[PBE] Pb3ZrTi2O9 in Cmmm, at 2 GPa (remark: doubtful): hole mass (harmonic mean over directions) = 0.482 m_e
[GFN1-xTB (tight binding)] trigonal WMo3S3Se5 in P3m1, biaxial ε∥ = -3.6%, (0001) plane (remark: doubtful: it relaxed to a cell whose proportions differ from the given one's by over 8%): hole mass (harmonic mean over directions) = 1.042 m_e, energy relative to the unstrained cell = 28.76 meV/atom, mean in-plane stress, positive in tension = -7.207 GPa
[r²SCAN] tin monoxide, 2D sheet: hole mass (harmonic mean over directions) = 1.074 m_e
[PBEsol] cubic LaYAl2O6 in Fm-3m: hole mass (harmonic mean over directions) = 0.779 m_e
[rev-vdW-DF2] monoclinic Ge4S2SeTe in Pm, biaxial ε∥ = -1%, (001) plane: hole mass (harmonic mean over directions) = 0.513 m_e, energy relative to the unstrained cell = 1.564 meV/atom, mean in-plane stress, positive in tension = -0.980 GPa
[r²SCAN] rhombohedral GaB4N5 in R3m: hole mass (harmonic mean over directions) = 0.883 m_e
[PBEsol] monoclinic Mg3SnO4 in Cm, at the lattice parameters of Mg3ZnO4 (remark: doubtful): hole mass (harmonic mean over directions) = 3.977 m_e
[r²SCAN] trigonal LaYIn2O6 in P3m1: hole mass (harmonic mean over directions) = 5.677 m_e
[r²SCAN] InGaAl4As6 in C222: hole mass (harmonic mean over directions) = 0.232 m_e
[PBE] orthorhombic tridymite (silica) in C2221, uniaxial strain ε = -4.5% along [010] (remark: doubtful): hole mass (harmonic mean over directions) = 2.056 m_e
[PBE] α-magnesium hydride in P42/mnm (remark: doubtful): hole mass (harmonic mean over directions) = 1.114 m_e
[r²SCAN+rVV10] rhombohedral ScZnInO4 in R3m: hole mass (harmonic mean over directions) = 1.894 m_e
[PBE+D3(BJ)] trigonal InGa3Se2S2 in P3m1, biaxial ε∥ = +1.2%, (10-10) plane: hole mass (harmonic mean over directions) = 0.271 m_e, energy relative to the unstrained cell = 1.158 meV/atom, mean in-plane stress, positive in tension = 0.760 GPa
[PBE] cubic Li2TaNbO6 in Fm-3m (remark: doubtful): hole mass (harmonic mean over directions) = 1.657 m_e
[r²SCAN] Na2CoSnO4 in C2/m, -1% biaxial strain in the (001) plane (remark: doubtful): hole mass (harmonic mean over directions) = 5.844 m_e
[PBE+D4] monoclinic NaCuH2O2 in C2: hole mass (harmonic mean over directions) = 2.748 m_e